First-principles data

Q: What does r2SCAN+rVV10 give for monoclinic As$_2$Se$_6$Te in C2/m?
A: The n(As 4s) per atom summed over filled states is 1.8, the occupied As 4s band centre relative to E$_F$ is -10.62 eV, the n(As 4p) per atom summed over filled states is 2.8, the n(Te 5s) per atom summed over filled states is 1.9, the occupied Te 5s band centre relative to E$_F$ is -11.88 eV and the n(Te 5p) per atom summed over filled states is 3.2.

Q: What does r²SCAN give for orthorhombic Mg$_2$Pt in Pnma?
A: The n(Pt 5d) per atom summed over filled states is 9.6 and the occupied Pt 5d band centre relative to E$_F$ is -3.28 eV.

Task: estimate the r²SCAN result for orthorhombic NiSc$_3$ in Immm.
Answer: n(Sc 3d) per atom summed over filled states 1.9, occupied Sc 3d band centre relative to E$_F$ -1.30 eV, n(Ni 3d) per atom summed over filled states 8.9 and occupied Ni 3d band centre relative to E$_F$ -2.22 eV

Task: estimate the r²SCAN result for cubic EuF$_6$Fr$_2$Tl in Fm$\bar{3}$m.
Answer: n(Eu 4f) per atom summed over filled states 6.2, europium 4f band centre (filled states only, valence band top at zero) -0.89 eV, n(F 2p) per atom summed over filled states 5.6 and fluorine 2p band centre (filled states only, valence band top at zero) -3.08 eV

Task: estimate the r²SCAN result for NbVWMo3 in P21/m.
Answer: n(Nb 4d) per atom summed over filled states 4.3, occupied Nb 4d band centre relative to E$_F$ -2.14 eV, n(V 3d) per atom summed over filled states 3.8, occupied V 3d band centre relative to E$_F$ -1.60 eV, n(W 5d) per atom summed over filled states 4.9 and occupied W 5d band centre relative to E$_F$ -2.73 eV

Task: estimate the r2SCAN+rVV10 result for triclinic C$_{21}$H$_{17}$ClFN$_3$O$_2$ in P1.
Answer: n(N 2p) per atom summed over filled states 3.2, nitrogen 2p band centre (filled states only, valence band top at zero) -4.65 eV, n(Cl 3p) per atom summed over filled states 5.1, chlorine 3p band centre (filled states only, valence band top at zero) -3.04 eV, n(F 2p) per atom summed over filled states 5.2 and fluorine 2p band centre (filled states only, valence band top at zero) -5.89 eV

Task: estimate the r2SCAN+rVV10 result for ZrTe4 in P4/mcc.
Answer: n(Zr 4d) per atom summed over filled states 3.0, occupied Zr 4d band centre relative to E$_F$ -2.60 eV, n(Te 5s) per atom summed over filled states 1.9, occupied Te 5s band centre relative to E$_F$ -11.25 eV, n(Te 5p) per atom summed over filled states 4.2 and occupied Te 5p band centre relative to E$_F$ -2.88 eV

Q: What does r2SCAN+U give for rhombohedral Co$_2$NiO$_6$Rh in R3?
A: The n(Ni 3d) per atom summed over filled states is 8.2, the occupied Ni 3d band centre relative to E$_F$ is -3.33 eV, the n(Co 3d) per atom summed over filled states is 7.1, the occupied Co 3d band centre relative to E$_F$ is -2.87 eV, the n(Rh 4d) per atom summed over filled states is 6.9 and the occupied Rh 4d band centre relative to E$_F$ is -3.61 eV.

Task: estimate the r²SCAN result for tetragonal calcium fluoride in P4$_2$/mnm.
Answer: n(F 2p) per atom summed over filled states 5.8 and fluorine 2p band centre (filled states only, valence band top at zero) -0.86 eV

Q: What does r²SCAN give for tetragonal As$_3$CuNi$_4$Y$_2$ in P$\bar{4}$m2?
A: The n(As 4s) per atom summed over filled states is 1.6, the occupied As 4s band centre relative to E$_F$ is -12.27 eV, the n(As 4p) per atom summed over filled states is 3.9 and the occupied As 4p band centre relative to E$_F$ is -4.53 eV.

Q: What does r²SCAN give for Ba3Ga2Si2 in Immm?
A: The n(Si 3p) per atom summed over filled states is 3.6 and the occupied Si 3p band centre relative to E$_F$ is -1.80 eV.

Task: estimate the r²SCAN result for orthorhombic BCa$_2$Ir$_2$ in Immm.
Answer: n(Ir 5d) per atom summed over filled states 8.3, occupied Ir 5d band centre relative to E$_F$ -2.94 eV, n(B 2p) per atom summed over filled states 2.7 and occupied B 2p band centre relative to E$_F$ -4.51 eV